RPBE on r2SCAN geometries gives substitutional Nb on the Ru site in amorphous Ru72B28 (mean of the per-site values) (remark: not checked against measurements; a learned potential made the glass) an energy of substitution with Nb and Ru chemical potentials taken from the bulk elements of -0.89 eV.
r2SCAN+rVV10 predicts that a shorted capacitor of polar (Pca21) Hf0.5Zr0.5O2 (001) between N-ended TiN(111) electrodes (8 cation planes thick, ordered alloy, rock-salt TiN strained to fit the film, abrupt single-domain model, polarization counted from cubic fluorite, with 1/2 O removed for each outermost cation at its top interface, polarized away from the top interface) (remark: the same calculation in HSE06 missed its lab check) has an n-type SBH (polarization away from the interface) of 2.45 eV, a Schottky barrier for electrons ΦBn (P toward the contact) of 4.31 eV, a hole Schottky barrier height with polarization pointing away from the interface of 2.23 eV and a p-type Schottky barrier with polarisation pointing towards the interface of 0.37 eV.
r²SCAN gives substitutional Cu on the Ga site in zinc-blende gallium antimonide (ground-state structure at each charge state q) (remark: not checked against measurements) an E(−/2−) - E_VBM of 0.14 eV, a pressure derivative of the (-1/-2) level position above the valence-band maximum of 5 meV/GPa and a shift per unit pressure of the (-1/-2) trap depth measured from the conduction band edge, EC − ET of 136 meV/GPa.
r2SCAN ΔSCF on r2SCAN+rVV10 geometries predicts that a C atom (bonded to 3 H and C; 2.6 Å above the adsorbate-free surface's top heavy atom) of intact adsorbed AlEt3 on bare (0001)-oriented β-Si3N4 surface (surface coverage 0.67 nm⁻²) (remark: not checked against measurements; the surface is metastable, as it has a lower form; at best metastable, as a reacted form is lower) has a C 1s XPS chemical shift vs. C bonded to 3 H and one C in gaseous triethylaluminium of 0.58 eV, an initial-state term of the C 1s core-level shift versus C with 3 H and C neighbours in AlEt3 vapour of 1.65 eV and a final-state component of the C 1s core-level shift (CLS) vs. C bonded to 3 H and C in gas-phase triethylaluminum of -1.07 eV.